Relaxed structures from a DFT study of the reaction Ti* + 2 Zn(CH3)2(g) → [2 Zn in Ti's place]* + Ti(CH3)4(g) at a top Ti atom (originally bonded to 5 O) on bare anatase TiO2(101)

They can include metastable forms and reference structures, such as a clean host or a free molecule. Learned potentials proposed many of the starting structures, and made any amorphous part.

A slab (O128Ti63Zn2), relaxed in r2SCAN+rVV10 with the first 48 atoms held:
193
Lattice="12.7285 0 0 -3.7716 12.1569 0 0 0 32.5" pbc="T T F"
O 11.499 0.903 6
O 6.255 2.423 6
O 1.01 3.942 6
O 8.494 5.462 6
O 3.249 6.982 6
O -1.995 8.501 6
O 5.488 10.021 6
O 0.244 11.54 6
O 8.688 0.63 6.66
O 3.443 2.15 6.66
O 10.927 3.67 6.66
O 5.682 5.189 6.66
O 0.438 6.709 6.66
O 7.922 8.229 6.66
O 2.677 9.748 6.66
O -2.568 11.268 6.66
Ti 2.732 0.33 6.878
Ti 10.216 1.849 6.878
Ti 4.971 3.369 6.878
Ti -0.273 4.889 6.878
Ti 7.211 6.408 6.878
Ti 1.966 7.928 6.878
Ti 9.45 9.448 6.878
Ti 4.205 10.967 6.878
Ti 12.449 0.203 7.408
O 1.151 1.494 7.402
Ti 7.205 1.722 7.408
O 8.635 3.014 7.402
Ti 1.96 3.242 7.408
O 3.39 4.533 7.402
Ti 9.444 4.762 7.408
O -1.854 6.053 7.402
Ti 4.199 6.281 7.408
O 5.63 7.573 7.402
Ti -1.045 7.801 7.408
O 0.385 9.092 7.402
Ti 6.439 9.32 7.408
O 7.869 10.612 7.402
Ti 1.194 10.84 7.408
O 2.624 12.132 7.402
O 10.98 1.286 8.378
O 5.735 2.806 8.378
O 0.491 4.326 8.378
O 7.974 5.845 8.378
O 2.73 7.365 8.378
O -2.515 8.884 8.378
O 4.969 10.404 8.378
O -0.276 11.924 8.378
O 2.303 2.992 9.442
O -3.709 12.105 9.441
O 7.55 1.468 9.452
O 9.788 4.509 9.452
O 4.545 6.033 9.45
O -0.7 7.548 9.453
O 6.78 9.066 9.453
O 1.542 10.583 9.46
Ti 11.386 0.989 10.32
Ti 6.137 2.512 10.316
Ti 0.897 4.03 10.32
Ti 8.38 5.548 10.325
Ti 3.135 7.069 10.323
Ti -2.108 8.58 10.323
Ti 5.37 10.1 10.325
Ti 0.147 11.61 10.316
O 4.704 1.224 10.376
O -0.545 2.745 10.38
O 6.941 4.264 10.38
O 1.694 5.785 10.381
O 9.177 7.302 10.384
O 3.931 8.823 10.39
O -1.31 10.338 10.376
O 6.17 11.863 10.38
O 2.372 0.594 10.918
O 9.861 2.113 10.935
O 4.616 3.634 10.918
O -0.631 5.152 10.926
O 6.854 6.671 10.935
O 1.609 8.189 10.944
O 9.09 9.709 10.923
O 3.848 11.23 10.944
Ti 8.435 0.817 10.984
Ti 3.185 2.33 10.971
Ti 10.67 3.862 10.987
Ti 5.424 5.381 10.986
Ti 0.18 6.9 10.995
Ti 7.662 8.424 10.993
Ti 2.422 9.935 11.039
Ti -2.818 11.456 10.969
O 12.246 0.354 11.836
O 7 1.884 11.849
O 1.756 3.397 11.839
O 3.993 6.433 11.847
O 6.227 9.473 11.849
O 0.976 10.999 11.848
O 9.237 4.915 11.85
O -1.257 7.949 11.85
O 3.539 2.094 12.93
O -2.486 11.192 12.934
O 8.774 0.575 12.961
O 11.02 3.62 12.956
O 5.766 5.126 12.956
O 0.513 6.632 12.961
O 8.002 8.171 12.969
O 2.746 9.695 12.989
Ti 12.599 0.111 13.792
Ti 7.322 1.636 13.782
Ti 2.101 3.142 13.797
Ti 9.579 4.664 13.815
Ti 4.33 6.18 13.81
Ti -0.906 7.694 13.818
Ti 6.568 9.212 13.821
Ti 1.356 10.718 13.817
O 5.918 0.334 13.851
O 0.673 1.85 13.852
O 8.156 3.366 13.879
O 2.917 4.88 13.88
O 10.39 6.405 13.897
O 5.139 7.933 13.89
O -0.096 9.438 13.87
O 7.386 10.972 13.864
O 11.08 1.226 14.395
Ti 4.379 1.437 14.441
O 5.828 2.74 14.418
O 0.591 4.251 14.419
O 8.065 5.78 14.412
O 2.812 7.29 14.399
O -2.427 8.813 14.42
O 5.068 10.343 14.448
Ti -1.616 10.573 14.447
O -0.198 11.86 14.386
Ti -0.855 2.977 14.471
Ti 6.622 4.502 14.481
Ti 1.385 6.014 14.49
Ti 8.861 7.542 14.496
Ti 5.883 12.079 14.455
Ti 3.649 9.03 14.601
O 2.974 2.458 15.326
O -3.014 11.62 15.327
O 8.208 0.962 15.371
O 10.46 3.991 15.357
O 5.223 5.538 15.358
O -0.018 7.054 15.358
O 7.431 8.575 15.367
O 2.168 10.155 15.396
O 4.804 1.109 16.384
O -0.428 2.677 16.423
O 7.058 4.205 16.419
O 1.792 5.706 16.431
O 9.231 7.244 16.436
O 3.902 8.764 16.422
O -1.209 10.258 16.408
O 6.326 11.875 16.405
Ti 8.571 0.798 17.274
O 1.908 0.93 17.348
Ti 3.356 2.201 17.35
O 4.144 3.913 17.293
O 8.622 10.107 17.321
O 9.418 2.45 17.437
Ti 10.839 3.777 17.39
Ti 5.532 5.235 17.397
O -1.13 5.507 17.369
Ti 0.318 6.744 17.4
O 6.38 6.997 17.441
Ti 7.705 8.304 17.425
Ti 2.534 9.743 17.354
Ti -2.635 11.35 17.352
O 1.142 8.495 17.456
O 3.44 11.548 17.516
Ti 5.564 0.549 17.879
Ti 0.346 2.123 17.923
Ti 7.803 3.652 17.921
Ti 2.548 5.091 17.94
Ti 10.004 6.7 17.927
Ti -0.454 9.689 17.913
Ti 7.178 11.274 17.852
Zn 4.731 7.966 18.018
O 7.101 1.809 18.058
O 9.333 4.853 18.147
O -1.171 7.875 18.136
O 1.063 10.914 18.091
O 12.389 0.311 18.196
O 1.887 3.268 18.185
O 4.053 6.149 18.27
O 6.397 9.541 18.258
O 4.317 1.504 18.771
O -0.933 3.083 18.798
O 6.495 4.516 18.807
O 1.223 6.016 18.804
O 8.737 7.649 18.813
O -1.723 10.641 18.786
O 5.748 12.127 18.847
O 3.485 9.234 18.93
Zn 4.723 10.58 19.054

A slab (O128Ti63Zn2), relaxed in r2SCAN+rVV10 with the first 48 atoms held:
193
Lattice="12.7285 0 0 -3.7716 12.1569 0 0 0 32.5" pbc="T T F"
O 11.499 0.903 6
O 6.255 2.423 6
O 1.01 3.942 6
O 8.494 5.462 6
O 3.249 6.982 6
O -1.995 8.501 6
O 5.488 10.021 6
O 0.244 11.54 6
O 8.688 0.63 6.66
O 3.443 2.15 6.66
O 10.927 3.67 6.66
O 5.682 5.189 6.66
O 0.438 6.709 6.66
O 7.922 8.229 6.66
O 2.677 9.748 6.66
O -2.568 11.268 6.66
Ti 2.732 0.33 6.878
Ti 10.216 1.849 6.878
Ti 4.971 3.369 6.878
Ti -0.273 4.889 6.878
Ti 7.211 6.408 6.878
Ti 1.966 7.928 6.878
Ti 9.45 9.448 6.878
Ti 4.205 10.967 6.878
Ti 12.449 0.203 7.408
O 1.151 1.494 7.402
Ti 7.205 1.722 7.408
O 8.635 3.014 7.402
Ti 1.96 3.242 7.408
O 3.39 4.533 7.402
Ti 9.444 4.762 7.408
O -1.854 6.053 7.402
Ti 4.199 6.281 7.408
O 5.63 7.573 7.402
Ti -1.045 7.801 7.408
O 0.385 9.092 7.402
Ti 6.439 9.32 7.408
O 7.869 10.612 7.402
Ti 1.194 10.84 7.408
O 2.624 12.132 7.402
O 10.98 1.286 8.378
O 5.735 2.806 8.378
O 0.491 4.326 8.378
O 7.974 5.845 8.378
O 2.73 7.365 8.378
O -2.515 8.884 8.378
O 4.969 10.404 8.378
O -0.276 11.924 8.378
O 4.546 6.03 9.45
O 6.782 9.064 9.449
O 1.537 10.588 9.448
O 7.548 1.469 9.457
O 2.302 2.99 9.451
O 9.788 4.509 9.457
O -0.701 7.549 9.457
O -3.708 12.109 9.451
Ti 11.392 0.983 10.326
Ti 6.142 2.496 10.322
Ti 0.902 4.021 10.326
Ti 8.388 5.54 10.327
Ti 3.122 7.075 10.299
Ti -2.098 8.587 10.322
Ti 5.361 10.115 10.3
Ti 0.138 11.618 10.312
O 4.701 1.225 10.381
O -0.544 2.743 10.39
O 6.938 4.266 10.374
O 1.696 5.785 10.386
O 9.176 7.303 10.374
O 3.932 8.823 10.377
O -1.312 10.34 10.381
O 6.172 11.86 10.386
O 2.372 0.595 10.929
O 9.859 2.114 10.931
O 4.613 3.634 10.921
O -0.632 5.151 10.931
O 1.606 8.188 10.929
O 9.09 9.711 10.921
O 3.85 11.233 10.929
Ti 8.435 0.827 11.01
Ti 3.185 2.336 10.995
Ti 10.672 3.858 11.001
Ti 5.438 5.366 10.98
O 6.858 6.668 10.952
Ti 0.176 6.893 11.009
Ti 7.68 8.41 10.979
Ti 2.42 9.938 11.019
Ti -2.822 11.459 10.995
O 12.237 0.352 11.849
O 1.755 3.401 11.849
O 3.994 6.445 11.836
O 6.222 9.469 11.836
O 0.974 11.003 11.836
O 7.001 1.893 11.854
O 9.232 4.918 11.856
O -1.268 7.946 11.854
O 2.743 9.7 12.941
O 8.777 0.589 12.968
O 3.536 2.099 12.952
O 11.002 3.614 12.966
O 5.74 5.1 12.97
O 0.504 6.636 12.968
O 8.024 8.2 12.97
O -2.492 11.194 12.952
Ti 4.26 6.158 13.718
Ti 6.575 9.3 13.717
Ti 12.607 0.111 13.826
Ti 7.339 1.628 13.821
Ti 2.095 3.12 13.826
Ti 9.568 4.67 13.828
Ti -0.915 7.701 13.821
Ti 1.331 10.74 13.798
O 5.917 0.345 13.859
O 0.666 1.852 13.863
O 8.13 3.395 13.898
O 2.917 4.876 13.893
O 10.361 6.422 13.898
O 5.155 7.923 13.896
O -0.111 9.44 13.859
O 7.402 10.962 13.893
O 11.075 1.216 14.433
O 0.586 4.255 14.433
O 8.041 5.796 14.444
O 2.8 7.304 14.371
O 5.048 10.355 14.371
O -0.196 11.865 14.383
Ti 4.386 1.448 14.484
O 5.82 2.75 14.458
Ti -0.869 2.983 14.497
Ti 6.604 4.502 14.519
Ti 1.363 6.023 14.525
Ti 8.851 7.552 14.519
O -2.436 8.819 14.458
Ti -1.617 10.576 14.484
Ti 5.845 12.107 14.526
Ti 3.562 9.096 14.576
O 2.972 2.472 15.348
O 2.178 10.116 15.331
O -3.015 11.623 15.348
O 8.229 0.981 15.36
O 10.462 4.012 15.357
O 5.234 5.653 15.384
O -0.033 7.043 15.36
O 7.346 8.519 15.384
Zn 5.611 7.587 15.861
O 4.795 1.1 16.41
O -0.434 2.662 16.433
O 1.839 5.736 16.444
O 4.052 8.735 16.408
O -1.164 10.288 16.41
O 6.26 11.737 16.444
O 7.013 4.21 16.473
O 9.251 7.247 16.473
O 4.167 3.926 17.349
O 8.679 10.05 17.35
Ti 8.592 0.673 17.424
O 1.923 0.926 17.382
Ti 3.36 2.185 17.413
O 9.402 2.458 17.391
Ti 10.833 3.739 17.416
O -1.096 5.486 17.391
Ti 0.369 6.788 17.424
O 1.171 8.5 17.411
Ti -2.626 11.337 17.412
O 3.423 11.557 17.411
Ti 2.705 9.727 17.525
Ti 5.549 5.181 17.586
O 6.403 7.003 17.553
Ti 7.89 8.358 17.587
Ti 5.593 0.52 17.898
Ti 0.343 2.09 17.934
Ti 7.842 3.583 17.918
Ti 10.096 6.642 17.918
Ti -0.374 9.697 17.898
Ti 2.58 5.118 17.969
Ti 7.07 11.212 17.969
O 7.11 1.781 18.126
O -1.128 7.875 18.126
O 12.389 0.266 18.18
O 1.883 3.282 18.18
O 9.346 4.835 18.156
O 1.122 10.894 18.157
O 4.092 6.19 18.355
O 6.494 9.451 18.355
Zn 4.896 8.113 18.479
O 9.573 0.043 18.827
O 4.321 1.493 18.795
O -0.941 3.036 18.814
O 1.261 6.038 18.827
O -1.68 10.624 18.794
O 6.547 4.461 18.9
O 8.873 7.619 18.9
O 3.433 9.191 18.977

A slab (O128Ti63Zn2), relaxed in r2SCAN+rVV10 with the first 48 atoms held:
193
Lattice="12.7285 0 0 -3.7716 12.1569 0 0 0 32.5" pbc="T T F"
O 11.499 0.903 6
O 6.255 2.423 6
O 1.01 3.942 6
O 8.494 5.462 6
O 3.249 6.982 6
O -1.995 8.501 6
O 5.488 10.021 6
O 0.244 11.54 6
O 8.688 0.63 6.66
O 3.443 2.15 6.66
O 10.927 3.67 6.66
O 5.682 5.189 6.66
O 0.438 6.709 6.66
O 7.922 8.229 6.66
O 2.677 9.748 6.66
O -2.568 11.268 6.66
Ti 2.732 0.33 6.878
Ti 10.216 1.849 6.878
Ti 4.971 3.369 6.878
Ti -0.273 4.889 6.878
Ti 7.211 6.408 6.878
Ti 1.966 7.928 6.878
Ti 9.45 9.448 6.878
Ti 4.205 10.967 6.878
Ti 12.449 0.203 7.408
O 1.151 1.494 7.402
Ti 7.205 1.722 7.408
O 8.635 3.014 7.402
Ti 1.96 3.242 7.408
O 3.39 4.533 7.402
Ti 9.444 4.762 7.408
O -1.854 6.053 7.402
Ti 4.199 6.281 7.408
O 5.63 7.573 7.402
Ti -1.045 7.801 7.408
O 0.385 9.092 7.402
Ti 6.439 9.32 7.408
O 7.869 10.612 7.402
Ti 1.194 10.84 7.408
O 2.624 12.132 7.402
O 10.98 1.286 8.378
O 5.735 2.806 8.378
O 0.491 4.326 8.378
O 7.974 5.845 8.378
O 2.73 7.365 8.378
O -2.515 8.884 8.378
O 4.969 10.404 8.378
O -0.276 11.924 8.378
O 7.551 1.469 9.449
O 2.304 2.992 9.448
O -0.7 7.546 9.449
O -3.71 12.106 9.448
O 9.788 4.509 9.453
O 4.544 6.03 9.454
O 6.782 9.067 9.454
O 1.54 10.585 9.453
Ti 11.388 0.985 10.324
Ti 6.138 2.502 10.321
Ti 0.899 4.024 10.324
Ti 8.38 5.546 10.326
Ti 3.129 7.076 10.313
Ti -2.105 8.59 10.322
Ti 5.363 10.109 10.314
Ti 0.159 11.603 10.309
O 4.702 1.226 10.377
O -0.546 2.745 10.383
O 6.938 4.265 10.381
O 1.696 5.783 10.38
O 9.176 7.303 10.381
O 3.939 8.818 10.389
O -1.312 10.34 10.377
O 6.173 11.86 10.38
O 2.369 0.597 10.92
O 9.859 2.113 10.932
O 4.617 3.632 10.931
O -0.632 5.151 10.932
O 6.854 6.67 10.938
O 1.608 8.187 10.93
O 9.093 9.708 10.931
O 3.851 11.231 10.93
Ti 8.432 0.824 10.987
Ti 3.183 2.326 10.982
Ti 10.669 3.86 10.987
Ti 5.427 5.372 10.984
Ti 0.179 6.896 10.987
Ti 7.672 8.419 10.984
Ti -2.813 11.464 10.982
Ti 2.426 9.933 11.06
O 12.239 0.356 11.846
O 7.003 1.879 11.844
O 1.752 3.398 11.847
O -1.253 7.948 11.844
O 0.977 11.001 11.838
O 9.235 4.916 11.85
O 3.989 6.437 11.852
O 6.228 9.477 11.852
O 3.528 2.092 12.942
O -2.487 11.204 12.942
O 8.78 0.571 12.959
O 11.011 3.608 12.964
O 5.764 5.135 12.967
O 0.522 6.639 12.959
O 7.998 8.167 12.967
O 2.753 9.692 12.963
Ti 12.588 0.096 13.809
Ti 7.332 1.605 13.808
Ti 2.103 3.142 13.809
Ti 9.581 4.661 13.819
Ti 4.307 6.222 13.772
Ti -0.895 7.715 13.809
Ti 6.528 9.235 13.773
Ti 1.376 10.707 13.82
O 5.923 0.334 13.858
O 0.667 1.851 13.876
O 8.143 3.38 13.864
O 2.914 4.889 13.888
O 10.379 6.414 13.864
O 5.149 7.927 13.894
O -0.099 9.438 13.858
O 7.389 10.961 13.888
O 11.076 1.218 14.426
O 5.822 2.736 14.406
O 0.584 4.254 14.426
O 2.81 7.295 14.417
O -2.422 8.822 14.406
O 5.059 10.348 14.417
O -0.195 11.865 14.377
Ti 4.379 1.435 14.456
Ti -0.854 2.972 14.478
Ti 6.634 4.477 14.458
O 8.072 5.774 14.469
Ti 1.377 6.012 14.486
Ti 8.884 7.531 14.459
Ti -1.606 10.586 14.456
Ti 5.86 12.097 14.486
Ti 3.623 9.051 14.674
O 2.986 2.482 15.339
O -3.02 11.606 15.339
O 8.227 0.978 15.358
O 10.456 4.017 15.361
O 5.219 5.567 15.38
O -0.031 7.046 15.358
O 7.424 8.559 15.38
O 2.164 10.126 15.355
O 4.783 1.101 16.405
O -0.469 2.688 16.438
O 6.971 4.122 16.415
O 1.785 5.704 16.44
O 9.324 7.314 16.415
O 3.973 8.793 16.441
O -1.169 10.299 16.405
O 6.275 11.799 16.44
O 1.886 0.953 17.346
Ti 5.437 5.27 17.258
Ti 7.772 8.438 17.259
Ti 8.573 0.659 17.389
Ti 3.332 2.185 17.375
O 9.356 2.486 17.408
Ti 10.79 3.771 17.398
O 4.162 3.913 17.362
O -1.136 5.521 17.408
Ti 0.377 6.81 17.389
O 1.138 8.511 17.431
O 8.69 10.059 17.362
Ti -2.634 11.364 17.374
O 3.403 11.584 17.431
O 6.477 6.948 17.548
Ti 2.673 9.751 17.552
Ti 5.548 0.53 17.903
Ti 0.306 2.117 17.932
Ti 7.769 3.517 17.867
Ti 10.137 6.731 17.867
Ti -0.396 9.737 17.903
Ti 2.542 5.113 17.953
Ti 7.064 11.251 17.953
O 7.066 1.791 18.146
O -1.151 7.914 18.146
Zn 4.861 8.139 18.109
O 12.375 0.289 18.173
O 1.857 3.288 18.173
O 9.273 4.888 18.15
O 4.072 6.225 18.158
O 6.455 9.46 18.158
O 1.09 10.917 18.186
O 9.549 0.037 18.816
O 4.274 1.498 18.785
O 11.742 3.069 18.804
O 1.26 6.062 18.816
O -1.699 10.667 18.785
O 6.586 4.577 18.893
O 8.773 7.547 18.893
O 3.449 9.179 18.958
Zn 7.575 6.139 19.072
